First-principles data

r2SCAN ΔSCF predicts that an In atom (with a share of the trapped electrons; neighbours O at 2.11, 2.18, 2.19 and 2.39 Å; nearest metal In at 2.72 Å; 3.56 Å from the defect) at interstitial H (charge -1; as a hydroxyl; nearest metals Ga at 2.4 Å, Zn at 2.6 Å, In at 2.8 Å, Zn at 3.3 Å and Zn at 3.4 Å) in InGaZnO4 in a low-density amorphous state at 4.75 g/cm³ (remark: not checked against measurements; a learned potential made the glass; metals trap two of the electrons, and in HSE06 such forms are almost never as stable as charge +1; includes a lasting rearrangement of the glass; without the cell's charged background, about 0.2 eV higher per unit of positive charge) has a ΔBE(In 3d) relative to the In mean in the defect-free film of -0.51 eV.
r2SCAN-D4//ωB97X-D3(BJ) gives the product complex for the gas-phase abstraction reaction WF6 + SiCl3 → WF5 + SiCl3F (multiplicity: doublet) (remark: not checked against measurements; strong spin-orbit coupling is left out) an enthalpy at 298 K with respect to the infinitely separated reactants of -129.7 kJ mol⁻¹.
r2SCAN+rVV10//rev-vdW-DF2 predicts that AlH(CH3)I on the mixed aluminum/scandium-terminated Al3Sc (111) surface (remark: the same calculation in rev-vdW-DF2 missed its lab check on binding energies; some starts fell apart, so it may be short-lived) has a Gibbs free energy change on adsorption (harmonic) at 200 °C and 10 Pa of -0.73 eV, a Gibbs free energy change on adsorption (harmonic) at 300 °C and 10 Pa of -0.46 eV and a Gibbs free energy change on adsorption (harmonic) at 400 °C and 10 Pa of -0.20 eV.
rev-vdW-DF2 gives the reaction Al(CH3CH(CH2)CH3)(Cp)* → Al(CH3CH(CH2)CH3)* + (Cp)* on Al-terminated γ-TiAl(110) (remark: this method puts whole depositions too far uphill) a ΔE of reaction with adsorbates at infinite separation of -0.24 eV.
HSE06-D3(BJ)//r2SCAN+rVV10 predicts that the reaction N-H* + N-Hf(NEtMe)3* → (N)2Hf(NEtMe)2* + HNEtMe (later ligand exchange; following N-H* + Hf(NEtMe)4 → N-Hf(NEtMe)3* + HNEtMe; the grafted Hf is bonded to one NH and one NH2 of the surface) on β-Si3N4(0001) terminated with 6.0 NH2 and 6.0 NH groups per nm² (slab model with a 1.50 nm² lateral cell) (remark: r2SCAN+rVV10 missed its lab check on barriers) has an E_a of 0.62 eV and a reverse barrier from the adsorbed products of 0.65 eV.
LAK predicts that orthorhombic In2Ir (Fddd) (structure optimized with r2SCAN, axes chosen so that c > b > a) has a ballistic conductance per unit area across the (001) plane of 0.473 ×10¹⁵ S/m², a ballistic conductance per unit area across the (100) plane of 0.591 ×10¹⁵ S/m², a ballistic conductance per unit area across the (010) plane of 0.478 ×10¹⁵ S/m², a ballistic conductance per unit area across the (110) plane of 0.555 ×10¹⁵ S/m², a ballistic conductance per unit area across the (101) plane of 0.582 ×10¹⁵ S/m² and a ballistic conductance per unit area across the (011) plane of 0.482 ×10¹⁵ S/m².
rev-vdW-DF2 gives NiSi(111) slab, Ni/Si-terminated, with adsorbed atomic B (remark: this method missed its lab check) a ΔE_form (ref. BH3(g) and H2(g)) of -0.94 eV.
ωB97M-V//r2SCAN+rVV10 gives the reaction Al* + TiCl4(g) → [1 Ti in Al's place, with 1 Cl adsorbed]* + AlCl3(g) at a top Al atom (originally bonded to 3 O) on clean surface of amorphous Al2O3 (periodic surface cell, 1.11 nm² in area) (remark: not checked against measurements; one patch of a glass that a learned potential made) a ΔE_rxn of the conversion of -0.77 eV.
harmonic transition-state theory on RPBE//rev-vdW-DF2 gives the reaction CHCH2CH2C* → CCH2CH2C* + H* on Ru(0001) a log₁₀ of the forward rate constant k_f (s⁻¹) at 200 °C of 12.5, a log₁₀ of the forward rate constant k_f (s⁻¹) at 300 °C of 12.7, a log₁₀ of the forward rate constant k_f (s⁻¹) at 400 °C of 12.7 and a log₁₀(k_−1/s⁻¹), reverse step, per site with θ = 1 for each reacting adsorbate, T = 300 °C of 8.2.
HSE06 ΔSCF on r2SCAN geometries predicts that a Ga atom (neighbours O at 1.81, 1.82, 1.85 and 1.91 Å; nearest metal Ga at 3.17 Å; 2.41 Å from the defect) at interstitial H (charge +1; as a hydroxyl; nearest metals Ga at 2.3 Å, Ga at 2.4 Å, Ga at 2.5 Å, In at 3.1 Å and In at 3.2 Å) in amorphous In-Ga oxide (In:Ga = 1:5) (remark: not checked against measurements; a learned potential made the glass; without the cell's charged background, about 0.2 eV higher per unit of positive charge) has a ΔBE(Ga 2p) relative to the Ga mean in the defect-free film of -0.01 eV.
PBE0-D3(BJ)//ωB97X-D3(BJ) predicts that the gas-phase ion-pair formation e⁻ + Zn(iPr)2 → Zn(iPr)⁻ + iPr⁺ + e⁻ (remark: not checked against measurements) has a reaction threshold energy from thermochemistry at 0 K of 9.00 eV.
r2SCAN with HSE06 band edges gives a Ru_Cu center in cuprite Cu2O (using elemental reference phases for the atomic chemical potentials) (remark: not checked against measurements) a formation energy with the Fermi level at midgap of 1.90 eV and an energetically most favorable charge state, Fermi level halfway between VBM and CBM of 0.00 e.